Simulation summary

formula; symmetry; case; functional; remark; result
bixbyite indium oxide; Ia-3; magnesium–magnesium defect pair (Mg(In)–Mg(In)), charge -1, spin 1/2, on the In site with 6 O at a mean 2.18 Å and the In site with 6 O at a mean 2.19 Å, about C1 symmetry, nucleus: O with 1 Mg at 2.10 Å and 3 In at 2.17 to 2.24 Å, 2.62 Å from the atom with the most spin; DD-PBE0 on HSE06 geometries; this charge is never the stable one; "isotropic ¹⁷O hyperfine coupling a -18.5 MHz; axial ¹⁷O hyperfine coupling b (A∥ = a + 2b) -15.8 MHz; quadrupole coupling eQVzz/h of ¹⁷O 1.31 MHz; net spin on the atom (in its Voronoi cell) 0.091 electrons"
amorphous In-Ga-Zn oxide (In:Ga:Zn = 1:4:1); -; "Ga atom (with a share of the trapped electrons; neighbours O at 1.89, 1.94 and 2.01 Å; nearest metal Ga at 2.56 Å; 1.5 Å from the defect) at an O vacancy holding one H (charge -1; as H on metal; the missing O was bonded to 3 Ga and 1 Zn; nearest metals Ga at 1.5 Å, Ga at 1.8 Å, Zn at 2.2 Å, Ga at 2.4 Å and Zn at 3.4 Å)"; LAK ΔSCF on r2SCAN geometries; "not checked against measurements; a learned potential made the glass; it may ionize in a larger cell; metals trap two of the electrons, and in HSE06 such forms are almost never as stable as charge +1; without the cell's charged background, about 0.2 eV higher per unit of positive charge"; core-level Ga 2p binding-energy shift (relative to its element's mean in the defect-free film) -0.79 eV
monoclinic hafnium oxide; P2_1/c; barium–fluorine defect pair (Ba(Hf)–F(O)), on the O site with 3 Hf neighbours at a mean 2.08 Å, net spin 1 μB at charge 0 and 0 μB at charge -1; hybrid DFT (HSE06); "one charge is never the lowest (negative U); such barriers missed their lab check, and real ones can be far lower"; "classical capture barrier from the configuration-coordinate curves (electron capture at charge 0) 1.02 eV; Marcus capture barrier (electron capture at charge 0) 1.54 eV"
amorphous GeSe2 network; -; reaction Se-Se + H2 → Se-H + H-Se of one molecule with one Se-Se bond, at one 2.34 Å bond picked as typical, with the attacked Se bonded to 1 Se and 1 Ge, and the leaving Se to 1 Se and 1 Ge at an angle of 102° to the bond, in the product; r2SCAN+rVV10; a learned potential made the glass; "distance from the attacked Se to the leaving Se 3.51 Å; distance from the attacked Se to the molecule's attacking H 1.48 Å; distance from the molecule's attacking H to the transferred H 4.16 Å; distance from the leaving Se to the transferred H 1.47 Å"
individual F atom on the (110) surface of Ir; -; -; RPBE; not checked against measurements; adsorption energy from the free atom (negative if bound) -3.690 eV
gaseous SnI4; -; name: tin tetraiodide; binary-encounter-Bethe (BEB) theory on G0W0 levels//ωB97X-D3(BJ); not checked against measurements; "electron-impact ionization rate coefficient (Maxwellian electrons, kT = 2 eV) 1.3e-15 m³/s; electron-impact ionization rate coefficient (Maxwellian electrons, kT = 3 eV) 9.9e-15 m³/s; electron-impact ionization rate coefficient (Maxwellian electrons, kT = 5 eV) 5.5e-14 m³/s; electron-impact ionization rate coefficient (Maxwellian electrons, kT = 10 eV) 2.4e-13 m³/s"
platinum(3 1 1); Fm-3m; 15.4 Å slab, with a stepped cut in a cell of 2.79 × 9.24 Å, for the Pt atom 0.89 Å below the outermost atom; DFT (r2SCAN); a lower, probably false magnetic state was set aside; "Bader charge -0.01 e; shortest Pt-Pt distance 2.666 Å"
amorphous LaAlO3 network; -; reaction La-O + H2 → La-H + H-O of one molecule with one La-O bond, at one 2.64 Å bond picked as typical, with the attacked La bonded to 7 O, and the leaving O to 2 Al and 1 La at angles of 92° and 113° to the bond, at the transition state; r2SCAN+rVV10; "a learned potential made the glass; other bonds change too; the attacked bond doesn't fully break"; "Bader charge of the attacked La 2.08 e; Bader charge of the leaving O -1.52 e; Bader charge of the molecule's attacking H -0.64 e; Bader charge of the transferred H 0.63 e"
ZrO2 with the monoclinic P21/c structure and dual cation substitution by Sc (12.5%) and W (6.25%); -; stress-free, one quasi-random Zr26Sc4W2O64 cell; DFT (r2SCAN); not checked against measurements; energy relative to the polar Pca21 phase -55.8 meV per formula unit
arsenic dangling bond with three Ga neighbours plus an added Cl atom, near the interface of a HfO2 on GaAs(110) stack; -; 1.1 Å into the GaAs from interface 2, the lower (110) face of GaAs against HfO2; hybrid DFT (HSE06); "one site in one model; the passivant doesn't stay bonded at the defect; the defect moves or rebonds away from this site; its depth differs with its charge"; "net spin moment (charge state -2) 0.00 μB; length of the Cl atom's shortest bond, to Hf (charge state -2) 2.561 Å; intrinsic atomic orbital (IAO) charge of the Cl atom (charge state -2) -0.30 e"
amorphous Ga-Zn oxide (Ga:Zn = 1:1); -; "Ga atom (bonded to 5 O; 2.42 Å from the defect) at interstitial H (charge +1; as a hydroxyl; nearest metals Ga at 2.4 Å, Ga at 2.4 Å, Zn at 2.5 Å, Zn at 2.6 Å and Zn at 2.9 Å)"; HSE06 on r2SCAN geometries; "such values missed their lab check; a learned potential made the glass"; quadrupole coupling C_Q of ⁷¹Ga 16.6 MHz
(-111) facet of monoclinic ZrO2, bare before replacement of O by 2 Br at 5.3 nm⁻²; -; recoil ejection of ZrBr2 from the surface, kick along the outward normal to the group ZrBr2 as a whole, which has 2 Zr-O and 2 Zr-Br bonds to the surface and whose Zr lies 1.93 Å below the highest atom, 1.33 nm² cell at 0 K; DFT (r2SCAN); -; mean Bader charge of the O bonded to it (before the kick) -1.29 e
initially adsorbate-free CoSi2(111) with an outermost Si-Co-Si trilayer, bearing 12.8 adsorbed O atoms per nm²; -; reaction O(g) → O(surface), 1.10 nm² cell; RPBE//r2SCAN+rVV10; "not checked against measurements; a rebuilt layer, which a real surface needn't reach"; mean reaction energy (from zero up to this coverage) -6.42 eV
third transition state for F⁻ attack on the Si-N bond of SiF3-N(SiH3)2, a cluster model of Si3N4, in aqueous solution; -; "1 further explicit water, etchant at 1 mol/L, associative path; at this point: H transfer"; B3LYP-D4/C-PCM; -; "Si-N distance (bond to the leaving group) 1.963 Å; magnitude of the imaginary frequency 1369 cm-1"
beta-silicon nitride; -; silicon-site lead (Pb(Si)), neutral, averaged over directions; r2SCAN + T-matrix and Boltzmann transport; "this method missed its lab check; this method makes the pure crystal's conductivity far too high; a defect's relative effect may be much too large"; "threshold defect concentration (lowering the lattice thermal conductivity at 300 K by 10%) 1.3e+18 cm⁻³; threshold defect concentration (lowering the lattice thermal conductivity at 300 K by 50%) 2.4e+19 cm⁻³"
atomic F on the Rh(100) surface; -; the most weakly bound atom of an adsorbed layer of 10.4 F atoms/nm² (6 per cell), with the others left on the surface, most stable site; rev-vdW-DF2; -; "largest displacement of a host atom (in the cell, from all its F atoms together) 0.09 Å; strain energy of the host lattice (in the cell, from all its F atoms together) 0.28 eV"
SiO2 over Si3N4; -; "Si atom (bonded to 3 N at 1.76 to 2.03 Å; 3.7 Å from the defect's centre; 5.4 Å into the amorphous Si3N4 from the other interface) at an N vacancy (charge -3; 5.8 Å into the amorphous Si3N4 from the interface) in a stack"; r2SCAN ΔSCF on HSE06 geometries; "atoms' shifts narrowly missed their lab check; one small model of the interface; atoms move off their sites; a lower structure may be missing; the frozen core made Si's shifts 12% too large in test molecules"; core-level Si 2p binding-energy shift (relative to the same atom without the defect) -3.46 eV
one H2O molecule on free-standing monolayer h-BN with a triangular 16-atom hole (ten B and six N) whose 12 rim atoms are replaced by O; -; the relaxed defect's two sides differ, and one is called the upper, in its physisorption well on the upper side; HSE06-D3(BJ) on r2SCAN+rVV10 geometries; -; computed gap between the filled and empty levels at Γ (in a periodic sheet of 112 atoms) 6.07 eV
OH-terminated amorphous InGaZnO4 (6.9 OH nm⁻²); -; band of the Ga-O stretch of OH bonded to Ga (one mode per cell) at the reacting site after the step O-SiH3* + H2O → O-SiH2(OH)* + H2 (earlier: SiH3(NiPr2) binds at O-H and loses NiPr2 as HNiPr2), 1.2 nm² cell; DFT (PBEsol); "not checked against measurements; one small patch, and a learned potential made the glass; the product may have lower forms; rough, from few k-points"; infrared intensity (per cell, summed over both in-plane directions) 63 km/mol
(10-14)-oriented MnCl2 surface; -; reaction Mn(C2H5)* + Cl* + C2H6(g) → Mn(C2H5)2* + HCl(g) at a top Mn atom (originally bonded to 5 Cl), 1.58 nm² cell; rev-vdW-DF2//r2SCAN+rVV10; "not checked against measurements; a state may be metastable"; reaction energy of the ligand's uptake 2.52 eV
amorphous In-Ga-Zn oxide (In:Ga:Zn = 2:1:2); -; "In atom (neighbours O at 2.03, 2.07, 2.08 and 2.13 Å; nearest metal In at 3.08 Å; 2.61 Å from the defect) at an O vacancy (charge +2; the missing O was bonded to 1 In and 3 Zn; nearest metals Zn at 1.9 Å, Zn at 2.4 Å, Zn at 2.4 Å, In at 2.6 Å and Zn at 3.1 Å)"; HSE06 ΔSCF on r2SCAN geometries; "not checked against measurements; a learned potential made the glass; without the cell's charged background, about 0.2 eV higher per unit of positive charge"; core-level In 3d binding-energy shift (relative to its element's mean in the defect-free film) 1.14 eV
diamond cubic Si; Fd-3m; S on Si's site next to Sb on Si's site, charge 0, spin 1/2, about C3v symmetry, nucleus: Si with 4 Si at 2.36 to 2.37 Å, 5.87 Å from the atom with the most spin, mean of 6 alike; DD-PBE0 on HSE06 geometries; the cell is far too small for this state; net spin on the atom (in its Voronoi cell) 0.008 electrons
hafnium nitride; Fm-3m; vacancy-mediated iridium diffusion, on N's site, paired with a vacancy of N; RPBE on r2SCAN geometries; the same calculation in r2SCAN missed its lab check; activation energy of diffusion at a fixed vacancy concentration 2.93 eV
hcp Ti(0001) / Al-terminated θ-CuAl2(110) junction; -; listed from the bottom up, matched at 3:1 surface cells, strained by up to 3%, close-packed rows parallel; r2SCAN + Landauer transport; "this method missed its lab check on sharp joins of pure metals; an idealized interface; a layer is distorted or partly rebuilt; may not be converged"; specific resistance of one spin channel alone (spin down) 12.4 fΩ m²
the aqueous conversion of [Ti(NH3)(OH)4(H2O)] (distorted octahedral, singlet) to [Ti(NH3)(OH)4] (trigonal bipyramidal, singlet); -; balanced by liquid water; r2SCAN-D4/SMD//B3LYP-D4 with no outer waters; not checked against measurements; standard Gibbs energy change at 25 °C -8.1 kJ/mol
amorphous Al2O3 surface at a coverage of 7.2 OH per nm²; -; "C atom (in C12H31MoN4; bonded to N and 3 C; one of 2 alike) of reacted Mo(NtBu)2(NMe2)2 (turned into C12H31MoN4 (with H from the slab, on O)), coverage 0.45 per nm²"; HSE06 ΔSCF on r2SCAN+rVV10 geometries; "its lab check passed, but had no case like this; one small patch, and a learned potential made the glass; the surface is metastable, as it has a lower form; other products may be lower"; core-level C 1s binding energy (from the vacuum level of the adsorbate-free surface, calibrated to one measured line) 291.62 eV
aqueous conversion of [Au(C3H3O4)(H2O)3]²⁺ (square planar, singlet, ligand bound by 1 carboxyl O, protonated at carboxyl O) to [Au(C3H4O4)(OH)(H2O)]²⁺ (square planar, singlet, ligand bound by 2 carboxyl O, protonated at carboxyl O ×2); -; "balanced by liquid water; ligand, in any protonation state: malonate"; ωB97M-V/SMD//B3LYP-D4 with no outer waters; not checked against measurements; standard Gibbs energy change at 25 °C 7.8 kJ/mol
an SnS-type monolayer of Ge2STe (Ge and S above, Ge and Te below); -; in a form with no polar shift, on its own relaxed lattice; DFT (r2SCAN); "not checked against measurements; the gap closes away from the polar form, so it's sensitive to the k-mesh"; energy relative to the polar form 259.09 meV per 4-atom cell
N-doped InP (F-43m, 6.25% of P sites substituted, 1.2×10²¹ cm⁻³); -; periodic array of neutral dopants, at the undoped r2SCAN+rVV10 lattice, no spin-orbit coupling; LAK on r2SCAN geometries; not checked against measurements; "shift on doping of the lowest level into which the conduction band edge splits -0.672 eV; spectral weight of the lowest level into which the conduction band edge splits 74 %; shift on doping of the second-lowest level into which the conduction band edge splits 0.871 eV; spectral weight of the second-lowest level into which the conduction band edge splits 15 %; shift on doping of the third-lowest level into which the conduction band edge splits 1.488 eV; spectral weight of the third-lowest level into which the conduction band edge splits 9 %"
SiH2CH3* on acac-precovered CoSi(100) (mixed Co–Si termination, 2.6 acac ligands/nm²); -; 1.56 nm² cell, acac: acetylacetonate; rev-vdW-DF2; "this method missed its lab check on clean surfaces; the clean surface's cell may differ in width"; change in adsorption energy from the clean surface (positive if weaker) 1.23 eV
interstitial H near the interface of Al2O3 on In-terminated InP(001); -; 1.5 Å into the InP from interface 2, the lower cation-terminated (001) face of InP against Al2O3, bonded to 1 P at charge +1, bonded to 2 In at charge -1; HISS; "one site in one model; one charge is only metastable; the same calculation in HSE06 missed its lab check"; "transition level above valence band of InP (+1/0) 2.06 eV; transition level above valence band of InP (+1/-1) 1.91 eV; transition level above valence band of InP (0/-1) 1.76 eV"
gaseous Mo(CO)(PH3); -; name: carbonyl(phosphine)molybdenum; G0W0@ωB97X-D3(BJ)//ωB97X-D3(BJ); "not checked against measurements; a ground state's spin is unsure"; "binding energy of occupied level 1 (counted from the highest, with levels of like energy grouped) 6.3 eV; binding energy of occupied level 2 (counted from the highest, with levels of like energy grouped) 6.7 eV; binding energy of occupied level 3 (counted from the highest, with levels of like energy grouped) 6.8 eV; binding energy of occupied level 4 (counted from the highest, with levels of like energy grouped) 7.0 eV; binding energy of occupied level 5 (counted from the highest, with levels of like energy grouped) 7.2 eV; binding energy of occupied level 6 (counted from the highest, with levels of like energy grouped) 11.2 eV"